DFT results

zinc monosulfide (R3m, No. 160), biaxially strained by +1.5% in the (0001) plane by DFT-LDA -> computed min. direct gap 1.975 eV [experimental value: unstrained ZnS (β, F-43m): band gap 3.6 eV (0 K)]
Pd₂CuSn (Fmmm, No. 69) by r²SCAN -> density 10.70 g/cm^3, average distance from each atom to its closest neighbor 2.747 angstrom, average distance from Sn to its 12 nearest neighbors 2.795 angstrom [experimental value: Pd2CuSn (cabriite, Pmmm): density 11.1 g/cm³ (directly measured, natural mineral)]
cubic GeTe (Fm-3m) by r²SCAN -> computed min. direct gap 0.183 eV
Pd2CuIn (P4/mmm) by r2SCAN+rVV10 -> atomic volume 15.0 Å3/atom
copper indium ditelluride (R3m, No. 160) by r²SCAN -> DOS within ~0.2 eV of E_F 0.091 states/eV per atom
CdHfO3 (R-3) by HSE -> computed min. direct gap 4.721 eV
CaCd₂Zn₂S₅ (R3m, No. 160) by GGA-PBEsol -> hole effective mass (harmonic mean over directions) 0.490 m₀
Sr₂Rh (Fm-3m, No. 225) by r²SCAN -> mean magnitude of the group velocity on the Fermi surface 3.345 10⁵ m/s, orientationally averaged unscreened plasma frequency 3.276 eV, ρ_0λ averaged over transport directions 16.69 10⁻¹⁶ Ω m²